{"formula": "gaseous BMe2(CH2Ph)⁻", "case": "doublet, rearranged, anion of: (benzyl)dimethylborane", "xc": "ωB97X-D3(BJ)", "remark": "the ion is at best metastable", "d_min(B–C) [Å]": 1.570}